Computed values

## SnPb3F8 (space group Pm-3m)
PET-MAD-S 1.6 (machine-learned potential) results
volume: 17.1 Å³/atom